[ωB97M-V/SMD//B3LYP-D4] Si(OH)F-Si + F⁻ reaction in water (Si–Si cleavage, (100)-like edge of the H-capped Si10 cage), extra explicit waters: 3, etchant: 1 M, mechanism: associative (remark: this method missed its lab check; the change with temperature is unreliable): maximum Gibbs energy rise from the reactants or any minimum to a later transition state at 80 °C = 31.6 kJ/mol, log10(k_Eyring/s⁻¹) per bond at 80 °C with 1 mol/L etchant = 8.2
[r2SCAN+rVV10] clean (110)-oriented NiAl surface, surface Al atom (bonded to 6 Ni and 2 Al, and to N of the adsorbate; 0.4 Å above the adsorbate-free surface's top heavy atom; one of 2 alike) beside intact adsorbed Zr(NMe2)4, coverage 1.08 × 10¹⁴ cm⁻²: length of the shortest aluminum–nickel bond = 2.53 Å, max. Al-Ni bond distance = 2.84 Å, shortest Al–Al bond length = 2.88 Å, length of the longest aluminum–aluminum bond = 2.91 Å, d(Al–N_ads) = 1.99 Å
[HSE06 on r2SCAN geometries] amorphous InGaZnO4 (cooled at 3 K/ps), Ga atom (neighbours O at 1.78, 1.80 and 1.81 Å; nearest metal Ga at 2.58 Å; 1.83 Å from the defect) at an O vacancy (charge +1; the missing O was bonded to 3 Ga; nearest metals Ga at 1.8 Å, Ga at 2.0 Å, Ga at 2.4 Å, Ga at 2.8 Å and Zn at 3.4 Å) (remark: a learned potential made the glass; this form is never the stable one in HSE06): N_s↑ − N_s↓ in the atom's PAW sphere = 0.013 electrons, atomic p spin population (PAW sphere) = 0.060 electrons, d contribution to the atomic spin moment inside the PAW sphere = 0.029 electrons
[ωB97M-V//ωB97X-D3(BJ)] the gas-phase dissociative ionization e⁻ + GaMe2F → GaMeF⁺ + CH3 + 2 e⁻ (remark: not checked against measurements): thermochemical threshold at 0 K = 10.47 eV
[PW6B95-D3(BJ)//ωB97X-D3(BJ)] gas-phase ligand exchange Al(CH3CH(CH3)O)(CH3)2 + SiH2Cl2 → Al(CH3CH(CH3)O)(CH3)Cl + SiH2ClCH3 (remark: not checked against measurements): reaction enthalpy ΔH_r (298 K) = -81.1 kJ/mol
[PBEsol on rescaled r2SCAN geometries] orthorhombic titanium monosilicide in Pnma, oxygen interstitial, lowest-energy site, O referenced to H₂O with H₂ as by-product (remark: not checked against measurements): solution energy without ZPE correction = 1.26 eV, ZPE-corrected solution energy (ZPE from r2SCAN) = 1.04 eV
[r2SCAN] a-InZnO (In:Zn = 1:3), In atom (with a share of the trapped electrons; neighbours O at 2.16, 2.19, 2.22 and 2.28 Å; nearest metal Zn at 2.77 Å; 1.89 Å from the defect) at an O vacancy (charge 0; the missing O was bonded to 2 In and 2 Zn; nearest metals Zn at 1.5 Å, In at 1.9 Å, In at 2.4 Å, Zn at 2.6 Å and Zn at 3.0 Å) (remark: a learned potential made the glass; it may ionize in a larger cell; includes a lasting rearrangement of the glass): number of s electrons gained within the atom's sphere on introducing the defect = 0.12
[r2SCAN with semicore states] amorphous In-Ga oxide (In:Ga = 1:1), Ga atom (bonded to 4 O at 1.85 to 1.88 Å), defect-free, quenched sample 3 (remark: such values missed their lab check; a learned potential made the glass): quadrupole interaction constant C_Q of the ⁷¹Ga nucleus = 13.1 MHz
[r2SCAN+rVV10] otherwise H-passivated Si(001)-(2×1) surface with the first atom dimerized with a single C atom, reaction Cl* + H* → HCl(g) (recombinative desorption) at neighbouring atoms of two dimers in one row (Si-Cl and Si-H), cell cross-section 2.36 nm² parallel to the surface (remark: not checked against measurements; a state with two lone dangling bonds may have a lower, spin-polarized form): reaction energy with products at infinite separation = 3.32 eV, E_rxn, adsorbed final state, no desorption = 3.16 eV, desorption energy of the gaseous product = 0.15 eV
[HSE06] polar orthorhombic HfO₂ whose cation sites are 12.5% La and 6.25% Ge, with 3.12% of the O sites vacant to compensate, cell and ions relaxed to zero stress, single Hf₂₆La₄Ge₂O₆₂ SQS cell, single-domain state, 1 along the long axis, 3 along P measured from the fluorite phase (remark: not checked against measurements; the polar phase is strongly distorted): piezoelectric constant e33 = -1.31 C/m2, piezoelectric constant e31 = -1.90 C/m2, piezoelectric constant e32 = -0.60 C/m2, piezoelectric constant e15 = -0.21 C/m2, piezoelectric constant e24 = 0.65 C/m2
[LAK + Landauer transport] interstitial C solute at the asymmetric 53° boundary with planes (12 -10 -2 3) and (-4 -6 10 13) in hcp Ru, site ranked 50 of 123 by stability with a machine-learned interatomic potential (1 = most stable), 0.77 solute atoms/nm² (remark: the same calculation in r2SCAN missed its lab check on pure metals' clean boundaries): RA_doped − RA_clean = 0.019 fΩ m², RA = 0.814 fΩ m², ⟨R⟩ from the (12 -10 -2 3) grain side = 52.8 %, ⟨R⟩ from the (-4 -6 10 13) grain side = 59.9 %, ballistic Landauer conductance per unit area = 0.6926 ×10¹⁵ S/m²
[rev-vdW-DF2] PH3 adsorbed on Si-terminated Mo3Si(110): closest P(ads)–Mo(surf) contact = 2.47 Å, max. P-H bond length (adsorbate) = 1.43 Å
[PBEsol ΔSCF on r2SCAN+rVV10 geometries] 2×1-reconstructed Si(100) slab with both atoms of every dimer singly H-terminated, O atom (in CO2; bonded to C) of reacted CO2 (inserted into a surface Si-Si bond), coverage 0.85 × 10¹⁴ cm⁻² (remark: other products may be lower; less sure, as electrons probably drifted into a level that the hole pulls down): O 1s binding energy (referenced to the vacuum level of the adsorbate-free surface, calibrated to one measured line) = 535.72 eV
[scalar-relativistic MP2] an isolated pair of neutral Cr and Kr atoms, lowest electronic state found, classical scattering by the repulsive part of the potential, by centre-of-mass energy (remark: not checked against measurements; less sure, as one determinant describes the pair poorly): momentum-transport cross section for collisions at 100 eV = 4.03 Å², momentum-transport cross section for collisions at 300 eV = 2.44 Å², momentum-transport cross section for collisions at 1000 eV = 1.27 Å²
[harmonic transition-state theory on r2SCAN+rVV10//rev-vdW-DF2] the reaction Ir(cyclo[CCHCHCHCH])(CO)2* → Ir(CO)2* + cyclo[CCHCHCHCH]* on Al/Ir-terminated IrAl(110) (remark: the same calculation in rev-vdW-DF2 missed its lab check on barriers): log10 k_fwd (s⁻¹) at 200 °C = 1.3, log10 k_fwd (s⁻¹) at 300 °C = 3.4, log10 k_fwd (s⁻¹) at 400 °C = 4.9, log10 k_b (s⁻¹ per site, unit coverages) at 300 °C = 7.5
[rev-vdW-DF2] SiHF adsorbed on Si-terminated ZrSi2(021) (axes c < a < b): shortest Si-Si bond length at the adsorbate/surface interface = 2.41 Å, closest Si(ads)–Zr(surf) contact = 3.31 Å, intra-adsorbate F–Si bond length = 1.63 Å, intra-adsorbate Si–H bond length = 1.50 Å
[PBEsol on r2SCAN geometries] WSi2 in I4/mmm, Ti on W's site at the stacking fault on (110), with a shift of 1/4[1-11] (remark: not checked against measurements): ΔE_seg (site adjacent to the fault plane, nearest position, negative = segregation favored) = -0.305 eV
[RPBE//rev-vdW-DF2] reaction MoH2Cp2(g) + 10 HCOOH(g) → Mo(s) + 20 CO(g) + 16 H2(g) (remark: this method missed its lab check, putting depositions too far uphill): reaction energy (electronic) = 19.89 eV, free energy of reaction, ΔG_r, at 200 °C and a partial pressure of 1 bar for each gas = -0.77 eV, free energy of reaction, ΔG_r, at 300 °C and a partial pressure of 1 bar for each gas = -4.24 eV, free energy of reaction, ΔG_r, at 400 °C and a partial pressure of 1 bar for each gas = -7.73 eV
[r2SCAN ΔSCF] monoclinic HZO in Pc, complex of a fluorine substitutional on oxygen and an aluminum substitutional on zirconium, polar orthorhombic phase, Hf and Zr in alternate (001) planes, charge 0, on the O site with 2 Zr at 2.04 to 2.16 Å and 1 Hf at 2.13 Å, atom: Al with 5 O at 1.90 to 1.98 Å and 1 F at 1.98 Å, part of the defect (remark: such values missed their lab check, which had only other elements): Al 2p binding energy minus that of aluminum substituting for hafnium in charge state -1 = 0.35 eV, initial-state Al 2p binding-energy shift with respect to the Al_Hf defect with charge -1 = 0.26 eV, final-state contribution to the Al 2p core-level shift relative to Al on the Hf site in charge state -1 = 0.09 eV
[transition-state theory on PBE0-D3(BJ)] the gas-phase reaction Ti(NMe2)4 + H2 → TiH(NMe2)3 + HNMe2 (remark: not checked against measurements): common logarithm of the pseudo-unimolecular rate constant in s⁻¹ at 200 °C with the co-reactant at 100 Pa = -8.4, common logarithm of the pseudo-unimolecular rate constant in s⁻¹ at 300 °C with the co-reactant at 100 Pa = -6.4, common logarithm of the pseudo-unimolecular rate constant in s⁻¹ at 400 °C with the co-reactant at 100 Pa = -4.9
[RPBE//rev-vdW-DF2] AlH₂(N(CH₃)₃)(ads) → AlH(N(CH₃)₃)(ads) + H(ads) on Rh(111): forward barrier E_a,fwd, referenced to the adsorbed reactant = 0.05 eV
[PBEsol (partly with r2SCAN force constants) + T-matrix and Boltzmann transport] α-gallium(III) oxide, titanium substitutional on gallium, charge state +1, free-carrier scattering neglected, defect concentration 1 × 10²⁰ cm⁻³, directionally averaged (remark: the same calculation in r2SCAN missed its lab check on dopants that give free carriers; the defect's scattering is probably a little low): lattice thermal conductivity (LTC) at T = 200 K = 24.8 W m⁻¹ K⁻¹, lattice thermal conductivity (LTC) at T = 400 K = 10.6 W m⁻¹ K⁻¹, lattice thermal conductivity (LTC) at T = 600 K = 6.95 W m⁻¹ K⁻¹
[HSE06] monoclinic hafnia, nickel substitutional on hafnium, charge 0, spin 1, about C1 symmetry, nucleus: Ni with 6 O at 1.86 to 2.18 Å, part of the defect and with the most spin (remark: the ground state is unsure): site spin magnetisation (Voronoi-cell integration) = 1.025 electrons, N_s↑ − N_s↓ in the atom's PAW sphere = 0.007 electrons, PAW-sphere p spin population of the atom = 0.002 electrons, integrated d spin density inside the atomic PAW sphere = 1.006 electrons
[PBEsol] rutile TiO₂, (111) film at +3% biaxial strain, space group Cc, the ideal rutile cell's axes a ≤ b (remark: not checked against measurements; functionals disagree on how polar it is; the cell is polar, so this may be a frozen ferroelectric's response; undoped rutile TiO2 comes out much too soft): ionic contribution to the polarization based on formal charges = 15.3 μC/cm2